Calculated properties

Compound; Space group; System; Theory; Density of electronic states g(E) within roughly 0.4 eV on either side of the Fermi level [states/eV per atom]
monoclinic Sc4SbS2; P21/m; neutral missing antimony atom, 28-atom cell; MS-PBEl; 0.620